DFT results

When Be-doped antipolar orthorhombic Pbca Hf0.5Zr0.5O2 with 3.12% Be on the cation sites and 1.56% charge-compensating O vacancies on the O sites (0 GPa, Zr16Hf15BeO63 quasirandom supercell, single configuration) is calculated with r²SCAN (remark: not checked against measurements), the energy relative to the polar orthorhombic Pca2_1 phase is -2.8 meV per formula unit.